Calculated properties

Zn3Al in No. 166, keeping the Au3Al lattice by r²SCAN+SOC (remark: doubtful) -> density of states within about 0.2 eV of the Fermi energy 0.312 states/eV per atom, Fermi velocity averaged over the Fermi surface 10.94 10⁵ m/s
TaMnIr2 in No. 119 by r²SCAN+rVV10 (remark: not the ground state) -> density of states within about 0.2 eV of the Fermi energy 0.791 states/eV per atom, Fermi velocity averaged over the Fermi surface 2.994 10⁵ m/s, spin polarization around the Fermi energy 24.83 %, maximum spin magnetic moment on a single atom 3.505 μ_B
TaTiAu8 in No. 65 by HISS -> density of states within about 0.2 eV of the Fermi energy 0.355 states/eV per atom
TiNbWAl in No. 99, P = 7.5 GPa by WC -> density of states within about 0.2 eV of the Fermi energy 0.543 states/eV per atom, Fermi velocity averaged over the Fermi surface 2.905 10⁵ m/s
MgTi2Mo in P4/mmm by GGA-PBEsol -> density of states within about 0.2 eV of the Fermi energy 1.061 states/eV per atom, Fermi velocity averaged over the Fermi surface 2.583 10⁵ m/s, Hill-averaged shear modulus GH 35.24 GPa, E_VRH 94.22 GPa, single-crystal elastic constant C11 205.0 GPa, single-crystal elastic constant C12 87.20 GPa
RhPt2Sn in No. 123 by GGA-PBEsol -> density of states within about 0.2 eV of the Fermi energy 0.627 states/eV per atom, Fermi velocity averaged over the Fermi surface 3.068 10⁵ m/s
BaNiBiO6 in No. 149, keeping the BaPtBiO6 lattice by WC -> density of states within about 0.2 eV of the Fermi energy 0.906 states/eV per atom, spin polarization around the Fermi energy -84.76 %, maximum spin magnetic moment on a single atom 0.260 μ_B
zirconium monoxide (ZrO) in No. 225, keeping the ZrC lattice by DFT-LDA -> density of states within about 0.2 eV of the Fermi energy 0.554 states/eV per atom, Fermi velocity averaged over the Fermi surface 6.886 10⁵ m/s
platinum (Pt) in No. 194 by TM -> density of states within about 0.2 eV of the Fermi energy 1.717 states/eV per atom, Fermi velocity averaged over the Fermi surface 3.411 10⁵ m/s
Y4As3Sb in No. 65, keeping the Sc4As3Sb lattice by MN12-L -> density of states within about 0.2 eV of the Fermi energy 0.104 states/eV per atom
rock-salt HgS in Fm-3m by HSE -> density of states within about 0.2 eV of the Fermi energy 0.340 states/eV per atom, Fermi velocity averaged over the Fermi surface 4.982 10⁵ m/s
VZn2Al in No. 123 by HSE -> density of states within about 0.2 eV of the Fermi energy 0.218 states/eV per atom, Fermi velocity averaged over the Fermi surface 6.369 10⁵ m/s, Hill-averaged shear modulus GH 86.53 GPa, E_VRH 211.3 GPa, single-crystal elastic constant C11 231.7 GPa, single-crystal elastic constant C12 77.36 GPa
Ru3Sn2Si in No. 65 by DFT-LDA -> density of states within about 0.2 eV of the Fermi energy 0.338 states/eV per atom
ZnPtAl5 in No. 123 by HSE (remark: doubtful: the k-mesh, or the interpolation on it, may be too coarse) -> density of states within about 0.2 eV of the Fermi energy 0.373 states/eV per atom
Ti2Pd2Ni2InAl in P-4m2 by r²SCAN -> density of states within about 0.2 eV of the Fermi energy 0.756 states/eV per atom
GeSiC in No. 156 by GFN1-xTB (tight binding) -> density of states within about 0.2 eV of the Fermi energy 0.178 states/eV per atom
Nb2Mo in No. 63 by HSE -> density of states within about 0.2 eV of the Fermi energy 0.666 states/eV per atom
MoNiSi2 in No. 129 by GGA-PBEsol -> density of states within about 0.2 eV of the Fermi energy 0.233 states/eV per atom, Hill-averaged shear modulus GH 117.1 GPa, E_VRH 296.2 GPa, single-crystal elastic constant C11 332.6 GPa, single-crystal elastic constant C12 176.7 GPa, single-crystal elastic constant C13 137.8 GPa
NiNbTe in No. 156, keeping the NiSbTe lattice by r²SCAN+rVV10 -> density of states within about 0.2 eV of the Fermi energy 0.498 states/eV per atom, Fermi velocity averaged over the Fermi surface 1.767 10⁵ m/s, spin polarization around the Fermi energy 84.73 %, maximum spin magnetic moment on a single atom 0.641 μ_B
molybdenum nickel boride (Mo2NiB2) in No. 71 by DFT-LDA -> density of states within about 0.2 eV of the Fermi energy 0.377 states/eV per atom
CoRh2Au in No. 119 by r²SCAN -> density of states within about 0.2 eV of the Fermi energy 0.846 states/eV per atom, Fermi velocity averaged over the Fermi surface 3.389 10⁵ m/s, spin polarization around the Fermi energy -60.62 %, maximum spin magnetic moment on a single atom 2.225 μ_B
Sb3Se2 in No. 139 by vdW-DF-cx -> density of states within about 0.2 eV of the Fermi energy 0.574 states/eV per atom
Pt3S2Se2Te2 in No. 156 by HSE06+D3(BJ) (remark: doubtful: it relaxed to a cell whose proportions differ from the given one's by over 8%) -> density of states within about 0.2 eV of the Fermi energy 0.318 states/eV per atom
Ba4CoCuAg2N2 in No. 139 by r²SCAN -> density of states within about 0.2 eV of the Fermi energy 0.485 states/eV per atom
Mg6Zn2N in No. 123 by GGA-PBEsol -> density of states within about 0.2 eV of the Fermi energy 0.287 states/eV per atom, Hill-averaged shear modulus GH 41.10 GPa, E_VRH 99.67 GPa, single-crystal elastic constant C11 102.0 GPa, single-crystal elastic constant C12 41.17 GPa, single-crystal elastic constant C13 36.84 GPa
Mg2RuSn in No. 194 by rSCAN -> density of states within about 0.2 eV of the Fermi energy 0.566 states/eV per atom
Y2PtCu in No. 38, keeping the La2PtCu lattice by r²SCAN -> density of states within about 0.2 eV of the Fermi energy 0.699 states/eV per atom, Fermi velocity averaged over the Fermi surface 3.774 10⁵ m/s
Ti4Zn in I4/mmm, +2.4% biaxial strain in the (100) plane, other dimensions held by GGA-PBEsol -> density of states within about 0.2 eV of the Fermi energy 1.265 states/eV per atom, E_strain 14.61 meV per atom, mean in-plane stress σ∥ (positive = tensile) 5.776 GPa
AgCu2Al in Ama2 by SCAN -> density of states within about 0.2 eV of the Fermi energy 0.295 states/eV per atom
Heusler HfPd2Sn in Fm-3m, -1.6% biaxial strain in the (001) plane by DFT-LDA -> density of states within about 0.2 eV of the Fermi energy 0.393 states/eV per atom, Fermi velocity averaged over the Fermi surface 5.140 10⁵ m/s, E_strain -1.260 meV per atom, mean in-plane stress σ∥ (positive = tensile) 0.608 GPa
HfWSe2Te2 in P-6m2, on the lattice of VWSe2Te2 by HSE -> density of states within about 0.2 eV of the Fermi energy 0.460 states/eV per atom
In2MnCuF6 in No. 225 by OFR2 -> density of states within about 0.2 eV of the Fermi energy 0.201 states/eV per atom, spin polarization around the Fermi energy 100 %, maximum spin magnetic moment on a single atom 4.224 μ_B